Computed values

formula  case  theory  remark  result
gas-phase reaction InCl2(NMe2) → InHCl2 + MeN=CH2  -  ωB97M-V//PBE0-D3(BJ)  not checked against measurements  ΔH‡ (298 K), one step 162.1 kJ mol⁻¹; G_TS − G_reactants at 298 K and 1 bar, single step 163 kJ mol⁻¹; G_TS − G_reactants at 500 K and 1 bar, single step 162 kJ mol⁻¹; G_TS − G_reactants at 700 K and 1 bar, single step 161 kJ mol⁻¹
gas-phase reaction SnCl3(OEt) → SnCl3(OH) + C2H4  -  ωB97M-V//PBE0-D3(BJ)  not checked against measurements  ΔH‡ (298 K), one step 244.1 kJ mol⁻¹; G_TS − G_reactants at 298 K and 1 bar, single step 238 kJ mol⁻¹; G_TS − G_reactants at 500 K and 1 bar, single step 234 kJ mol⁻¹; G_TS − G_reactants at 700 K and 1 bar, single step 230 kJ mol⁻¹
gas-phase reaction MoOF3 + H2 → Mo(O)HF2 + HF  -  CCSD(T)//PBE0-D3(BJ)  not checked against measurements  enthalpy of activation, ΔH‡, at T = 298 K for a single step, with separated reactants as the zero of enthalpy 91.3 kJ mol⁻¹
the gas-phase abstraction Ru(PhEt)(chd) + OH → Ru(cyclo[CH2CHCHCHCHCH])(PhEt) + H2O  PhEt: ethylbenzene, chd: 1,3-cyclohexadiene  r²SCAN-D4//ωB97X-D3(BJ)  the same calculation in ωB97M-V missed its lab check on activation energies; part of the path wasn't followed, so the barrier may be higher  activation enthalpy at 298 K relative to the separated reactants on the doublet surface -93.8 kJ mol⁻¹
gas-phase reaction Te(OEt)2 → Te(OH)(OEt) + C2H4  -  CCSD(T)//PBE0-D3(BJ)  not checked against measurements  ΔH‡ (298 K), one step 246.7 kJ mol⁻¹
the gas-phase oxidative addition MoCp(CO)(NO) + H2O → MoHCp(OH)(CO)(NO)  -  r²SCAN-D4//ωB97X-D3(BJ) (ωB97X-V for some structures)  the same calculation in ωB97M-V missed its lab check on activation energies  enthalpy of the singlet transition state relative to the separated reactants at 298 K -24.1 kJ mol⁻¹
the gas-phase reaction Ti(NEt2)(OMe)3 → Ti(NHEt)(OMe)3 + C2H4  -  ωB97M(2)//PBE0-D3(BJ)  not checked against measurements  ΔH‡ (298 K), one step 277.0 kJ mol⁻¹
addition reaction CrO2Cl2 + NH3 → CrO(NH2)(OH)Cl2 in the gas phase  -  PBE0-D3(BJ)//ωB97X-D3(BJ)  not checked against measurements  enthalpy of the singlet transition state relative to the separated reactants at 298 K 128.5 kJ mol⁻¹
the gas-phase reaction TiCp(NMe2)3 + H2 → TiH(NMe2)3 + CpH  -  r²SCAN-D4//PBE0-D3(BJ)  not checked against measurements  enthalpy of activation, ΔH‡, at T = 298 K for a single step, with separated reactants as the zero of enthalpy 177.5 kJ mol⁻¹
the gas-phase reaction EtCpH → cyclo[C(CHCH3)CHCHCHCH] + H2  EtCpH: 1-ethylcyclopentadiene  CCSD(T)//PBE0-D3(BJ)  the same calculation in ωB97M-V missed its lab check on main-group barriers  enthalpy of activation at 298 K for a single step 408.7 kJ mol⁻¹
gas-phase silylation reaction CuCl + SiHCl3 → Cu(SiCl3) + HCl  -  PBE0-D3(BJ)//ωB97X-D3(BJ)  not checked against measurements  enthalpy of the singlet transition state relative to the separated reactants at 298 K 76.2 kJ mol⁻¹
gas-phase conversion of SiH(CH3)3 to SiH(CH3)2(NHNH2) via protonolysis by N2H4 with release of CH4  -  PW6B95-D3(BJ)//ωB97X-D3(BJ)  the same calculation in ωB97M-V missed its lab check on activation energies  enthalpy of the singlet transition state relative to the separated reactants at 298 K 192.7 kJ mol⁻¹